Simulation summary

Within RPBE-D3(0) on r2SCAN+rVV10 geometries, one molecule of NO on a suspended monolayer h-BN membrane lacking one nitrogen atom and the three atoms bonded to it (all 6 pore-rim atoms replaced by oxygen) (remark: r2SCAN+rVV10 missed its lab check on the few such cases measured; a lower site may be missing; partly strain, at r2SCAN+rVV10's lattice constant) is found to have a barrier to pass through the sheet from its deepest physisorption well of 0.94 eV.